DFT results

Formula & Symmetry & Theory & Width of hyperbolic range [eV] & Mean interband ε2 from 800 to 2500 nm \\
\hline
BaMgAu2Sn & I-4m2 & DFT-r2SCAN & 0.00 & 29 \\
trigonal AsO$_{6}$PdSr & P312 & DFT-r2SCAN & 0.00 & 4.8 \\
monoclinic Mg$_{5}$Sc & C2/m & DFT-r2SCAN & 0.00 & 57 \\
ZrAgZn14 & Amm2 & DFT-r2SCAN & 0.00 & 70 \\
tetragonal H$_{2}$Ti & - & DFT-r2SCAN & 0.00 & 35 \\
orthorhombic AuLa$_{2}$Zn$_{3}$ & Pmm2 & DFT-r2SCAN & 0.00 & 43 \\
triclinic GaIn$_{3}$Mg & P-1 & DFT-r2SCAN & 0.00 & 92 \\
tetragonal AsSeY & I4/mmm & DFT-r2SCAN & 1.77 & 7.1 \\
Cu2NiAl & Pmmn & DFT-r2SCAN & 0.00 & 21 \\
K3Sb2 & C2/c & r2SCAN+rVV10 & 0.24 & 1.2 \\
tetragonal TaV$_{2}$W$_{3}$ & P4/mmm & DFT-r2SCAN & 0.00 & 26 \\
rhombohedral AgCu$_{2}$RhSc$_{4}$ & R-3m & DFT-r2SCAN & 0.00 & 21 \\
NiRhO4 & Cmmm & r2SCAN+U & 0.00 & 21 \\
tetragonal Ca$_{2}$CuNi$_{3}$P$_{4}$ & P-4m2 & DFT-r2SCAN & 0.00 & 32 \\
orthorhombic Ba$_{4}$BiOTe & Cmcm & r2SCAN+rVV10 & 0.00 & 4.4 \\
tetragonal AuCaYZn & P4mm & DFT-r2SCAN & 0.00 & 39 \\
tetragonal AuNi$_{4}$Sc$_{5}$ & P4/mmm & DFT-r2SCAN & 0.00 & 12 \\
Ta4Nb5Pt2 & C2/m & DFT-r2SCAN & 0.00 & 74 \\
FePt2Au & R-3m & DFT-r2SCAN & 0.00 & 50 \\
tetragonal ordered HfPdCuIn$_{0.5}$Ga$_{0.5}$ & P-4m2 & DFT-r2SCAN & 0.00 & 24 \\
tetragonal Au$_{3}$CuLa$_{2}$Zn$_{4}$ & P-4m2 & DFT-r2SCAN & 0.00 & 45 \\
trigonal Mg$_{2}$Rh$_{3}$Sn & P-3m1 & DFT-r2SCAN & 0.00 & 28 \\
L10 PtZn & - & DFT-r2SCAN & 0.00 & 11 \\
monoclinic Ni$_{3}$ScZn$_{9}$ & C2/m & DFT-r2SCAN & 0.00 & 49 \\